Compound & System & Functional & Remark & (+1/-1) charge-transition level measured from the valence-band top of bixbyite In$_2$O$_3$ [eV] \\
\hline
interstitial hydrogen near the interface between amorphous Al$_2$O$_3$ and bixbyite In$_2$O$_3$(001) & on the a-Al$_2$O$_3$ side, 2.1 Å from interface 1, bonds: 1 O at charge +1, 1 Al at charge -1 & DFT-r2SCAN & one site in one model; one charge is only metastable; the same calculation in HSE06 missed its lab check & 3.39 \\